First-principles data

Within r²SCAN+U, Na4ZnO3 (Cc) is found to have a net spin moment of 0.00 Bohr magnetons per atom.

monoclinic MgSO<sub>4</sub>·H<sub>2</sub>O (#15) was studied in r²SCAN+rVV10, where its net spin moment equals 0.00 Bohr magnetons per atom.

Within DFT (r2SCAN), cubic MnZn<sub>3</sub>Se<sub>4</sub> (#215) is found to have a net spin moment of 0.00 Bohr magnetons per atom.

Within r²SCAN+rVV10, monoclinic V<sub>3</sub>O<sub>8</sub>H (#11) is found to have a net spin moment of 0.00 Bohr magnetons per atom.